Calculated properties

With HSE06, we obtain for Na4Ga4As3P (P1) a theoretical band gap of 0.77 eV.